Simulation summary

Within r2SCAN+rVV10, a TaO2(100)/Si2N2O(010) stack (remark: this method failed a lab check: work of separation) is found to have an interface separation energy of 3.04 J/m^2.
a Bi2O2Te(103)/InGaZnO4(11-20) stack was studied in r2SCAN+rVV10, where its interface separation energy equals 0.939 J/m^2, its shortest interatomic distance across the interface equals 1.94 Å and its interface dipole potential step ΔV equals -0.453 eV.
Within r2SCAN+rVV10, a PdS2(001)/MoSe2(0001) stack, lattice match 2 is found to have an interface separation energy of 0.352 J/m^2, a shortest interatomic distance across the interface of 3.31 Å and an interface dipole potential step ΔV of -0.0135 eV.
a cubic CdSe(110)/Th3P4(110) stack was studied in r2SCAN+rVV10, where its interface separation energy equals 1.28 J/m^2, its shortest interatomic distance across the interface equals 2.40 Å and its interface dipole potential step ΔV equals 0.182 eV.
Within r2SCAN+rVV10, P4/nmm PbClF(001) on F-43m InP(100) is found to have an interface separation energy of 0.622 J/m^2, a shortest interatomic distance across the interface of 2.83 Å and an interface dipole potential step ΔV of 0.268 eV.
Cmc21 BaZnF4(110) on C2/m As2Te3(001) was studied in r2SCAN+rVV10, where its interface separation energy equals 0.282 J/m^2, its shortest interatomic distance across the interface equals 3.08 Å and its interface dipole potential step ΔV equals 0.470 eV.
a Zr3Te(110)/Ta(110) stack was studied in r2SCAN+rVV10, where its interface separation energy equals 3.97 J/m^2, its shortest interatomic distance across the interface equals 2.74 Å and its CPD equals -1.41 eV.
a CaTe(100)/hexagonal MoTe2(0001) stack was studied in r2SCAN+rVV10, where its interface separation energy equals 0.299 J/m^2, its shortest interatomic distance across the interface equals 3.92 Å and its interface dipole potential step ΔV equals -0.0990 eV.
a NbGa3(101)/TaSi2(10-11) stack was studied in r2SCAN+rVV10, where its interface separation energy equals 2.97 J/m^2, its shortest interatomic distance across the interface equals 2.41 Å and its CPD equals -0.108 eV.
Within r2SCAN+rVV10, Fm-3m VN(100) on Pm-3m BaSnO3(100) (remark: this method failed a lab check: work of separation) is found to have an interface separation energy of 2.64 J/m^2.
an Al5C3N(0001)/ZnO(11-20) stack, lattice match 3 was studied in r2SCAN+rVV10, where its interface separation energy equals 1.55 J/m^2, its shortest interatomic distance across the interface equals 1.83 Å and its interface dipole potential step ΔV equals -0.634 eV.
a LaZn(111)/TiSi2(001) (Fddd) stack was studied in r2SCAN+rVV10, where its interface separation energy equals 2.36 J/m^2, its shortest interatomic distance across the interface equals 2.40 Å and its CPD equals -0.290 eV.